First-principles data

At the HSE06 hybrid DFT level, an Ir_Al center in AlN (aluminum nitride) (spin state with total moment 2 μB for defect charge -2 and 1 μB for defect charge -3, metastable form of the defect at charge -3) shows a configuration coordinate displacement ΔQ for the -2/-3 transition of 3.49 amu^½ Å and a max. atomic displacement, -2/-3 of 0.22 Å.